DFT results

r²SCAN run on amorphous In-Ga-Zn-O (In:Ga:Zn = 1:2:1), In atom (neighbours O at 2.05, 2.18, 2.20, 2.21, 2.21 and 2.49 Å; nearest metal Ga at 3.11 Å; 4.61 Å from the defect) at an O vacancy (charge +1; the missing O was bonded to 3 Ga; nearest metals Ga at 1.8 Å, Ga at 1.9 Å, Ga at 2.2 Å, Zn at 2.8 Å and Ga at 3.5 Å) (remark: a learned potential made the glass; this form is never the stable one in HSE06) finished: s-projected atomic spin population (PAW sphere) = 0.002 electrons, p spin population ρ_p inside the atom's PAW sphere = 0.000 electrons, d component of the site-projected spin magnetisation (PAW sphere) = 0.001 electrons